Calculated properties

## Al₅Co₂MnPtNi in Pm, no. 6
PBEsol results
energy of formation: -0.62 eV per atom

## LiInIr₄O₈ in F4̄3m, no. 216
PBEsol results
density of states within about 0.4 eV of the Fermi level: 0.332 states/eV per atom

## AlIn3SbP3 in R3m
MS2 results
hole mass (harmonic mean over directions): 0.203 m_e

## ordered MgGe₀.₅Si₀.₅O₃ in R3, no. 146
LDA results
remark: doubtful: it includes the strain energy of another functional's geometry
energy of formation: -2.79 eV per atom